Simulation summary

Q: What does r2SCAN give for tetragonal Hg<sub>2</sub>Cu<sub>7</sub>Ta<sub>8</sub>(0 0 1) surface in I4/mmm (remark: on (001), next to Hg)?
A: The activation barrier E<sub>a</sub> for dissociative adsorption of H<sub>2</sub>(g) calculated with the r2SCAN functional is 1.21 eV, the E<sub>TS</sub> for H<sub>2</sub> dissociation in r2SCAN is 1.21 eV and the E<sub>ads</sub>(dissociated H<sub>2</sub>, adjacent fragments, r2SCAN) is 0.50 eV.

Task: estimate the r2SCAN result for orthorhombic Tl<sub>2</sub>Cd<sub>3</sub>ZnO<sub>10</sub>B<sub>2</sub> in Pbam.
Answer: magnetic moment per atom 0.0 μ_B/atom